Simulation summary

| Compound | Space group | System | Method | Remark | Result |
|---|---|---|---|---|---|
| fluorinated monoclinic HfO2(-111) surface (18.3 F/nm²) | - | C atom (bonded to 2 H, C and Zn; C-C 1.53 Å, C-Zn 1.92 Å) of intact adsorbed ZnEt2, adsorbate coverage of 0.76 per nm² | PBEsol ΔSCF on r²SCAN+rVV10 geometries | not checked against measurements; the surface is metastable, as it has a lower form; a bond of the surface opens | core-level C 1s binding-energy shift relative to C bonded to 2 H, C and Zn in gaseous ZnEt2 -0.42 eV |
| Ni(111) (clean surface) | - | ordered monolayer of the carboxylic acid C3H6O2 (R-COOH → RCOO* + ½ H2, R = ethyl), 5.5 molecules per square nanometre, with 2 in the computational cell | r²SCAN+rVV10 on rev-vdW-DF2 geometries | not checked against measurements | monolayer formation energy per molecule from the uncoated substrate and the vapor (negative values favorable) -1.27 eV; bare-substrate work function 5.02 eV |
| GaN (gallium mononitride) | - | manganese–lithium defect pair (Mn_Ga–Li_Ga), charge -1, Cs symmetry, local vibrational mode: the 2nd highest of 7, in a phonon gap | r²SCAN | - | fraction of the mode's kinetic energy localized on the defect's Li atom 0.37; modal KE fraction (N neighbour, 2.00 Å from defect Li) 0.14; modal KE fraction (N neighbour, 1.99 Å from defect Li) 0.10; modal KE fraction (N neighbour, 2.02 Å from defect Li) 0.05; angle of the mode eigenvector to the crystallographic c axis at the defect's lithium atom 28 deg |
| amorphous indium gallium oxide with an atomic In:Ga ratio of 3:1 | - | O atom (neighbours Ga at 1.87 Å (which has 5 O), Ga at 1.92 Å (4 O), In at 2.33 Å (6 O), In at 2.45 Å (6 O); 1.84 Å from the defect) at an O vacancy (charge +2; the missing O was bonded to 3 In and 1 Ga; nearest metals In at 2.1 Å, Ga at 2.4 Å, In at 2.5 Å, In at 2.7 Å and Ga at 3.3 Å), spectral broadening 1 eV, measured ZnO peak used as the energy calibration standard | r²SCAN with a full core hole | not checked against measurements; a learned potential made the glass | O K-edge XANES peak height (absolute cross section, peak 1 of 3) 1.21 Mb; cross section at the 2nd of 3 maxima in the O K-edge NEXAFS 0.63 Mb; σ_peak (O K-edge XAS, peak 3 of 3) 0.84 Mb |
| reaction Rh(EtCp)(chd)* → Rh(cyclo[CH2CHCHCHCHCH])(EtCp)* + H* on Rh(111) precovered with 1.3 (EtCp) per nm² | - | 1.57 nm² cell, chd: 1,3-cyclohexadiene | optB88-vdW//rev-vdW-DF2 | the same calculation in rev-vdW-DF2 missed its lab check on clean surfaces' barriers; any barrier to entering the layer is left out | transition-state energy relative to the gas-phase reactant -0.59 eV |
| C on O's site with added H near the interface of amorphous SiO2 on amorphous InGaZnO4 (model 2) | - | 1.9 Å into the amorphous InGaZnO4 from interface 1 | r²SCAN | one site in one model; a metastable level in HSE06; the glass itself may hold the carrier; the same calculation in HSE06 missed its lab check | +2/+1 CTL referenced to the VBM of amorphous InGaZnO4 0.71 eV |
| PbZrO3 (lead zirconium oxide) | Pbam | strontium on the zirconium site | HSE | - | minimum Sr–O interatomic distance in charge state 0 2.33 Å; off-center distance of the Sr dopant, charge state 0 0.24 Å; minimum Sr–O interatomic distance in charge state -2 2.32 Å; off-center distance of the Sr dopant, charge state -2 0.16 Å |
| Sc_Cu in Cu(111) (site depth 2.1 Å) | - | - | rev-vdW-DF2 | this method missed its lab check on pure metals | E_f(Sc_Cu) with respect to solid Sc and Cu -0.34 eV; segregation energy E_seg with respect to the same type of site at a depth of 4.1 Å (negative if this site is favoured) -0.12 eV |
| quartz (silicon(IV) oxide) | P3221 | lithium–carbon defect pair (Li_i–C_O), charge 0, spin 1/2, about C1 symmetry, nucleus: Si with 3 O at 1.60 to 1.66 Å and 1 C at 1.86 Å, part of the defect, 1.86 Å from the atom with the most spin | DD-PBE0 on HSE06 geometries | the isotropic part lacks core polarization | ²⁹Si a_iso 46.0 MHz; b(²⁹Si) (A∥ = a + 2b) -1.30 MHz |
| amorphous Ta2O5 with 4.7 OH/nm² | - | reaction O-H* + O-Hf(NEtMe)3* → (O)2Hf(NEtMe)2* + HNEtMe (later ligand exchange; following O-H* + Hf(NEtMe)4 → O-Hf(NEtMe)3* + HNEtMe; the grafted Hf is bonded to one O and one OH of the surface), slab model with a 1.27 nm² lateral cell | r²SCAN+rVV10 | one patch of a glass that a learned potential made | ΔE_ZPE of the barrier from an intermediate 0.02 eV |
| rhombohedral lanthanum aluminum oxide | - | vacancy–strontium defect pair (V_O–Sr_La), charge +1, atom: Al with 5 O at 1.77 to 1.87 Å, 2.1 Å from the defect | PBEsol ΔSCF on r²SCAN geometries | such values missed their lab check, which had only other elements | Al 2p binding energy shift with respect to the pristine bulk 0.19 eV |
| glassy Ga2O3 | - | Ga atom (bonded to 4 O; to 5 O without the defect; 2.07 Å from the defect) at an O vacancy holding one H (charge +1; as H on metal; the missing O was bonded to 3 Ga; nearest metals Ga at 1.9 Å, Ga at 2.1 Å, Ga at 2.1 Å, Ga at 3.0 Å and Ga at 3.2 Å) | HSE06 on r²SCAN geometries | such values missed their lab check; a learned potential made the glass | ⁷¹Ga quadrupole coupling C_Q (eQV_zz/h) -24.9 MHz |
| the product complex of the gas-phase ligand exchange WH3(O)Cl + SiH4 → WH4(O) + SiH3Cl | - | singlet | ωB97X-V | - | additional inter-reactant W–Si bond distance 2.78 Å; W-Si MBO (additional reactant–reactant bond) 0.41; additional inter-reactant W–H bond distance 1.83 Å; W-H MBO (additional reactant–reactant bond) 0.40; Hirshfeld fragment charge (first reactant) -0.16 e |
| the reaction SiH2I2* → SiHI2* + H* on Si-terminated TaSi2(10-12) precovered with 7.9 CH3O per nm² | - | 1.53 nm² cell | harmonic transition-state theory on r²SCAN+rVV10//rev-vdW-DF2 | the same calculation in rev-vdW-DF2 missed its lab check on clean surfaces' barriers; the surface itself rearranges; the layer rearranges into a lower form than its reference; the layer has a lower arrangement that the search missed; counts from the reactant's rearranged layer; the top may be too high, as its layer is in a higher form than the reactant's; the search may have missed a lower arrangement of the layer; may include a further rebuilding of the surface | common logarithm of the rate constant of the back reaction in s⁻¹ per site, at 300 °C and unit coverages -2.0 |
| bare (0001)-oriented Ru | - | band of the wag of CH2 bonded to C and three Ru (one mode per cell) at the reacting site after the step ZnEt2 → ZnEt* + Et*, computational cell 1.0 nm² in area | r²SCAN+rVV10 | such values missed their lab check in r2SCAN+rVV10; the product may have lower forms | band position (harmonic approximation) 1384 cm^-1; harmonic frequency of the deuterated isotopologue (D replacing H) 1045 cm^-1 |
| the gas-phase protolysis Ta(OH)2Cl3 + H2O → Ta(OH)3Cl2 + HCl | - | - | PW6B95-D3(BJ)//ωB97X-D3(BJ) | the same calculation in ωB97M-V missed its lab check on activation energies; the saddle lies below the separated products | Δ‡H at 298 K (singlet PES, referenced to separated reactants) 2.3 kJ mol⁻¹ |
| amorphous gallium zinc oxide with an atomic Ga:Zn ratio of 1:2 | - | O atom (bonded to 1 Ga and 2 Zn at 1.84 to 1.86 Å), defect-free quenched configuration #5 | HSE06 on r²SCAN geometries | such values missed their lab check; a learned potential made the glass | ¹⁷O quadrupolar coupling constant C_Q 5.68 MHz |
| wurtzite AlN co-doped with Mg (8.33% of cation sites) and Sn (8.33% of cation sites) | - | cell relaxed to zero stress, single Al40Mg4Sn4N48 SQS, all units switched together via the layered hexagonal phase | HSE06 on r²SCAN+rVV10 geometries | not checked against measurements | ferroelectric switching barrier 216.4 meV per formula unit |
| Si0.5Ge0.5(100)-(2×1), with one H on each dimer atom | - | band of the rock of CH2 bonded to C and N (mixed with the rock of CH3 bonded to C; 2 modes per cell) at the reacting site after the step Si-H* + Hf(NEtMe)4 → Si-Hf(NEtMe)3* + HNEtMe, 1.2 nm² cell | GGA-PBEsol | not checked against measurements; one random arrangement of the alloy; the product may have lower forms | IIR per cell (E ⊥ surface) 0.6 km/mol |
| amorphous In-Ga-Zn oxide (In:Ga:Zn = 3:2:1) | - | Zn atom (bonded to 5 O; 3.86 Å from the defect) at interstitial H (charge +1; as a hydroxyl; nearest metals In at 2.3 Å, In at 2.5 Å, In at 2.6 Å, Zn at 2.7 Å and In at 2.8 Å) | HSE06 on r²SCAN geometries | such values missed their lab check; a learned potential made the glass | ⁶⁷Zn quadrupolar coupling constant C_Q 29.9 MHz |
| β-Si3N4(0001) bearing 6.0 NH2 groups and 6.0 NH groups per nm² | - | reaction N-SiCl3* + NH2 → N-SiCl2(NH2)* + Cl (ligand's substitution by a radical; following N-H* + SiCl4 → N-SiCl3* + HCl; the grafted Si is bonded to one NH of the surface), slab model with a 1.50 nm² lateral cell | HSE06-D3(BJ)//r²SCAN+rVV10 | not checked against measurements; its electronic state is in doubt | activation energy from the start of the reaction path 0.38 eV; apparent barrier referenced to separated reactants 0.08 eV; Ea,rev (from adsorbed products) 0.80 eV; overall energy barrier including desorption (largest rise from any state to a later one) 0.81 eV |
| the transition state in the aqueous cleavage of the Mo-O bond of MoO2(OH)-OMoO2OH (a cluster model of MoO3) by water | - | 1 further explicit water, in pure water, hydrolysis; at this point: Mo-O breaks and 2 H transfers | B3LYP-D4/C-PCM | - | Mo(central)–O(leaving) bond length 2.516 Å; magnitude of the imaginary vibrational frequency 690 cm^-1 |
| amorphous Al2O3 on an amorphous In3GaZn2O8 substrate | - | Zn atom (bonded to 4 O at 1.91 to 2.00 Å; 2.4 Å from the defect's centre; 6.6 Å into the amorphous In3GaZn2O8 from the interface) at interstitial H (charge +1; 6.8 Å into the amorphous In3GaZn2O8 from the interface) in a stack | HSE06 ΔSCF | atoms' shifts narrowly missed their lab check; one small model of the interface | change in the same atom's Zn 2p binding energy on introducing the defect 0.83 eV |
| amorphous indium zinc oxide with an atomic In:Zn ratio of 2:1 | - | In atom (bonded to 5 O; 3.83 Å from the defect) at an O vacancy holding one H (charge +1; as H on metal; the missing O was bonded to 3 In; nearest metals In at 1.7 Å, In at 2.0 Å, In at 3.3 Å, Zn at 3.5 Å and In at 3.6 Å) | HSE06 on r²SCAN geometries | such values missed their lab check, which had only other elements; a learned potential made the glass; includes a lasting rearrangement of the glass | indium-115 quadrupolar coupling C_Q -72 MHz |
| amorphous indium zinc oxide with an atomic In:Zn ratio of 1:5 | - | Zn atom (bonded to 3 O; to 5 O without the defect; 3.19 Å from the defect) at an O vacancy holding one H (charge +1; as H on metal; the missing O was bonded to 1 In and 3 Zn; nearest metals In at 2.0 Å, Zn at 2.1 Å, Zn at 2.3 Å, Zn at 3.1 Å and Zn at 3.2 Å) | LAK on r²SCAN geometries | such values missed their lab check; a learned potential made the glass | ⁶⁷Zn quadrupolar coupling constant C_Q 54.2 MHz |
| HfO2 in the tetragonal P42/nmc phase with 12.5% aluminum and 6.25% molybdenum substitution on the cation sublattice | - | fully relaxed, single Hf26Al4Mo2O64 SQS | LDA | not checked against measurements; the tetragonal cell is distorted, and is tetragonal only on average | short lattice constant of the pseudocubic cell 4.964 Å; intermediate pseudocubic lattice parameter 4.984 Å; longest pseudocubic axis 5.128 Å |
| a free-standing (001) film of 6 cation layers cut from monoclinic (P21/c) HfO2 | - | 2×1 cell, bare, doped with 1 Ce for Hf per 53 Å² cell, dopants in the second cation layer | r²SCAN+rVV10 | not checked against measurements | average ECN of Ce 6.3; average Ce bond length 2.244 Å; average Bader charge of Ce 2.40 e; mean change in the vectors of bonds distant from the dopant sites 0.02 Å |
| scission of SiH3N(CH3)2* into N(CH3)2* and SiH3* on Si-terminated TiSi2 (111) in the C54 structure, precovered with 13.2 F atoms per nm² | - | slab area 1.36 × 10⁻¹⁴ cm² per cell | r²SCAN+rVV10//rev-vdW-DF2 | the same calculation in rev-vdW-DF2 missed its lab check on clean surfaces' barriers; the surface itself rearranges; the layer rearranges into a lower form than its reference; it may split as it lands; the layer has a lower arrangement that the search missed; the barrier may be too high, as the path starts above the reactants' lowest state; counts from the reactant's rearranged layer; the top may be too high, as its layer is in a higher form than the reactant's; the search may have missed a lower arrangement of the layer; may include a further rebuilding of the surface; the layer is metastable | activation energy (Ea) relative to the adsorbed reactant state 1.83 eV |
| protonolysis reaction PtClF(CO)2(g) + HF(g) → PtF2(CO)2(g) + HCl(g) | - | - | PW6B95-D3(BJ)//ωB97X-D3(BJ) | the same calculation in ωB97M-V missed its lab check on transition metals' reaction enthalpies | H(products) − H(reactants) at 298 K 64.0 kJ mol⁻¹ |
| reaction HI* → H* + I* on Al/Cu-terminated η2-CuAl(001) (axes b < c < a) | - | - | harmonic transition-state theory on rev-vdW-DF2 | this method missed its lab check on barriers; the saddle is mainly another motion than the bond's breaking | 200 °C forward rate constant, log10(k/s⁻¹) 11.9; 300 °C forward rate constant, log10(k/s⁻¹) 12.0; 400 °C forward rate constant, log10(k/s⁻¹) 12.1; common logarithm of the rate constant of the back reaction in s⁻¹ per site, at 300 °C and unit coverages -2.6; log10 of the reactive sticking coefficient at 300 °C -0.1 |
| wurtzite AlN | P63mc | Si on Al's site next to a vacancy of Al, net spin 2 μB at charge 0 and 1 μB at charge -1 | DD-r²SCAN | such values missed their lab check | classical (Franck-Condon) emission energy for radiative electron capture at charge 0 3.25 eV; vertical photoionization energy for electron emission from charge state -1 4.87 eV; Eem^vert (h⁺ capture, initial q = -1) 1.77 eV; vertical optical ionization energy, hole to the valence band, initial charge state 0 3.40 eV |
| amorphous In-Ga oxide (In:Ga = 1:2) | - | O atom (bonded to 3 In and 1 Ga; 3.24 Å from the defect) at interstitial H (charge -1; as a hydroxyl; nearest metals In at 2.5 Å, In at 2.5 Å, Ga at 2.5 Å, Ga at 2.6 Å and In at 2.6 Å) | LAK on r²SCAN geometries | such values missed their lab check; a learned potential made the glass; metals trap two of the electrons, and in HSE06 such forms are almost never as stable as charge +1; the sign means little, as η is near 1 | ¹⁷O quadrupolar coupling constant C_Q 3.53 MHz |